According to HSE06 hybrid DFT, interstitial Al in zinc-blende InP (space group F-43m) (charge +2, 1 unpaired electron) has a distance from Al to P (the 4 nearest P) of 2.46 Å, a stretching force constant between Al and P (the 4 nearest P) of 2.9 eV/Å², a distance from Al to In (the 6 nearest In) of 3.13 Å and a stretching force constant between Al and In (the 6 nearest In) of 2.2 eV/Å².